Within DFT-PBE, InBTeF₄(110) (F-43m, No. 216) (5.4 Å thick layer) (remark: doubtful: the cells may differ in a second way, such as a distortion that only some of them made, so their differences needn't come from the stated change) is found to have an electron affinity of 7.11 eV.
Within DFT-PBEsol, L21 TiCo₂Sn(110) (6.4 Å thick layer) is found to have a mean distance to the nearest neighbour of 2.486 Å, a distance between the film's outermost nuclei of 4.694 Å and a shortest distance between two atoms of 2.413 Å.
Within optB88-vdW, the (010) surface of ScAl3N4 (Cm) (8.0 Å film) is found to have a calculated band gap of 2.56 eV.
Within DFT-PBE, BaFe₂TiO₆ (R3, No. 146) is found to have a lattice constant a of 5.389 Å and a lattice constant c of 14.47 Å.
The (001) surface of Ti3CN2 (I4/mmm) (19.1 Å film) was studied in DFT-PBE, where its work function equals 2.98 eV.
A (001) film of HfO2 (about 10 Å thick, with Se for the outermost O) was studied in DFT-PBEsol, where its mean distance to the nearest neighbour equals 2.182 Å, its height between the outermost atoms equals 10.21 Å and its distance from a replaced site to the nearest atom of the rest of the film equals 2.745 Å.
A silver atom occupying a magnesium lattice site in MgZnO₂ (P-4m2, No. 115) (substituted fraction x = 1/8) was studied in DFT (r2SCAN), where its calculated widest gap near the Fermi level equals 1.431 eV and its calculated gap between filled and empty levels equals 0.328 eV. When Mg0.5Zn0.5O (alloy) is measured, the band gap is 4.5 eV (film, metastable solid solution).
The (11-20) surface of Cd2SeTe (P3m1) (4.5 Å film) was studied in HSEsol, where its calculated band gap equals 2.94 eV.
Li₂VAlO₄ (Pmmn, No. 59) was studied in r²SCAN+D3(BJ)-ATM, where its calculated band gap equals 0.74 eV.
A sulfur atom occupying a phosphorus lattice site (next to 3 Zn and 6 Zr) in ZrZnP (P31m, No. 157) (substituted fraction x = 1/9) was studied in DFT-PBE, where its lattice constant a equals 6.772 Å, its lattice constant c equals 3.682 Å, its mean distance from the doped site to its 9 nearest neighbours equals 2.728 Å and its change in volume per atom equals 0.501 %.
A neutral aluminum antisite on the rhenium site in Re₂Al (I4/mmm, No. 139) (supercell size: 27 atoms) was studied in DFT-PBE, where its density of states within about 0.4 eV of the Fermi level equals 0.428 states/eV per atom.
A neutral Li interstitial in Ba2CaWO6 (I4/m) (30-atom cell, from the pure elements) was studied in DFT (LDA), where its formation energy equals 0.75 eV.
Ge₂Si₅C (Pmm2, No. 25) was studied in GFN1-xTB (tight binding), where its density of states within about 0.4 eV of the Fermi level equals 0.094 states/eV per atom.
Within DFT (LDA), WC-type NbN(11-20) (8.9 Å thick layer) is found to have a work function of 4.34 eV. In the lab, NbN (phase not stated) shows a work function of 3.92 eV.
Within DFT (r2SCAN), hexagonal close-packed Ru(0001) (10.6 Å thick layer) is found to have a calculated band gap of 0.00 eV. When bulk Ru (hexagonal, P63/mmc) is measured, the band gap is 0 eV (a metal, no gap).
An ultrathin sheet of In₂GaSe₂S was studied in DFT (LDA), where its ionization energy equals 6.14 eV.